Calculated properties

Task: estimate the r²SCAN on HSE06 geometries result for the B–vacancy pair (V(Si)–B(Si)) in diamond cubic elemental silicon (space group Fd-3m, No. 227) (charge 0, spin 1/2, about Cs symmetry, nucleus: Si with 4 Si at 2.34 to 2.38 Å, 5.94 Å from the atom with the most spin, mean of 2 alike).
Answer: net spin within the atom's Voronoi cell 0.026 electrons